First-principles data

Ta2WFeB3 (Cmcm) by PBE -> formation energy -0.64 eV/atom
CdHg₂SeTe₂ (P3m1, #156) by PET-MAD-S 1.6 (machine-learned potential) -> formation energy -0.34 eV/atom
Hf3SnS8, sheet by r²SCAN -> electron affinity 6.35 eV
LiLaTi₂O₆ (lithium lanthanum titanium oxide) (I-42m, #121) by MACE-MPA-0 (machine-learned potential) -> lowest optical phonon at the zone centre (negative if imaginary) -188.6 cm⁻¹
Ge4S2SeTe (Pm) by rev-vdW-DF2 -> volume 23.6 Å³/atom
ordered Hf₀.₅Zr₀.₅O₂ (P-4m2, #115), ε_[001] = -1.5%, uniaxial by PBE -> lattice constant a 3.614 Å, lattice constant c 5.168 Å, density 8.211 g/cm³, mean distance to the nearest neighbour 2.083 Å, shortest distance from Zr to its first shell of neighbours 2.084 Å, longest distance from Zr to its first shell of neighbours 2.084 Å
Ni4SiGe3 (Pm), +2% uniaxial strain along [001] by optB88-vdW -> computed band gap 0.00 eV
Ca2NI (R-3m) by r2SCAN+D4 -> computed band gap 2.68 eV
Eu2Ru5Ga9 (I4/mmm) by PBE+U -> lattice constant a 6.246 Å, lattice constant c 13.70 Å
α-Sn (Fd-3m, #227) by PBEsol -> density of states within about 0.2 eV of the Fermi level 0.048 states/eV per atom
ZrSiO₄ (Cmmm, #65) by r2SCAN+D3(BJ)-ATM -> shear modulus (Hill average) 134.1 GPa, Young's modulus (Hill average) 343.5 GPa; vs expt.: ZrSiO4 (zircon, I41/amd): shear modulus 109 GPa (single crystal, 298 K, isotropic average, nonmetamict), Young's modulus 207 GPa (ceramic, sintered, 5-15% porosity)
KLaO₂ (potassium lanthanum oxide) (R-3m, #166) by LDA -> mean electron effective mass 0.77 m_e